DFT results

r²SCAN gives the Al_Mo-N_i pair in Mo (molybdenum) (space group No. 229) (108-site supercell, 3.53 Å apart, sharing 2 host neighbours, N beside 6 Mo) a shortest N-Mo distance of 1.94 Å.